Al2In5As7 (I-4m2, No. 119), Hg(In) center (site 1 of 3), 1 in 10
functional: HSE06 hybrid DFT
calculated widest gap near the Fermi level: 0.536 eV
calculated gap between filled and empty levels: 0.000 eV

ordered Hf0.6Zr0.4S1.8Se0.2 (P3m1, No. 156), P(S) center (site 7 of 9), 1 in 27
functional: rVV10
calculated widest gap near the Fermi level: 0.257 eV
calculated gap between filled and empty levels: 0.000 eV

cubic AlN (F-43m, No. 216)
functional: PBEsol+SOC
calculated widest gap near the Fermi level: 3.180 eV
calculated gap between filled and empty levels: 3.180 eV
experiment: band gap 5.34 eV (zincblende)

benitoite-type BaSi4O9, Re(Si) center (4-fold site), 1 in 8
functional: HSE06 hybrid DFT
calculated widest gap near the Fermi level: 2.543 eV
calculated gap between filled and empty levels: 2.543 eV
net spin moment of the cell: 1 μB
largest spin moment on one atom: 0.517 μB

Al3Ga3P5Sb (Cm, No. 8)
functional: MS0
calculated widest gap near the Fermi level: 1.105 eV
calculated gap between filled and empty levels: 1.105 eV

ordered In0.625Ga0.375As (Pm, No. 6), V(In)⁰ center (site 4 of 5), 32-atom cell
functional: r2SCAN+rVV10
calculated widest gap near the Fermi level: 0.347 eV
calculated gap between filled and empty levels: 0.000 eV

Bi2Si3O9 (P63/m, No. 176), Sb(Bi) center, 1 in 4
functional: HSE06 hybrid DFT
calculated widest gap near the Fermi level: 5.328 eV
calculated gap between filled and empty levels: 5.328 eV

Pb7SSe4Te2 (C2/m), neutral Te vacancy, 42-atom cell
functional: r2SCAN+rVV10
calculated widest gap near the Fermi level: 0.351 eV
calculated gap between filled and empty levels: 0.351 eV

Cd2Sr3P4 (C2/m, No. 12), C(P) center (8-fold site), 1 in 16
functional: HSE06 hybrid DFT
calculated widest gap near the Fermi level: 0.289 eV
calculated gap between filled and empty levels: 0.289 eV
net spin moment of the cell: 1 μB
largest spin moment on one atom: 0.276 μB

Cs3TeO4F (P-43m, No. 215)
functional: GW (G₀W₀@r2SCAN)
calculated widest gap near the Fermi level: 6.370 eV
calculated gap between filled and empty levels: 6.370 eV

MnLiNaS2 (P1, No. 1), Li(Na)⁰ center, 30-atom cell
functional: HSE06 hybrid DFT
calculated widest gap near the Fermi level: 3.534 eV
calculated gap between filled and empty levels: 3.534 eV
net spin moment of the cell: 0.000 μB
largest spin moment on one atom: 4.235 μB

HfI4 (P-1, No. 2), H(i)⁰ center, 30-atom cell
functional: HSE06+D3(BJ)
calculated widest gap near the Fermi level: 2.259 eV
calculated gap between filled and empty levels: 0.176 eV
net spin moment of the cell: 1 μB
largest spin moment on one atom: 0.269 μB